Simulation summary

formula, symmetry, case, functional, typical nearest-neighbour Cu–Cu separation [Å], typical nearest-neighbor distance from Cu to Al [Å], typical nearest-neighbour Al–Al separation [Å]
CuAl2, I4/mcm, "randomly placed Al vacancies, 2.9 per 100 lattice sites, or 4% of the Al sites", PBEsol, 2.39, 2.54, 2.70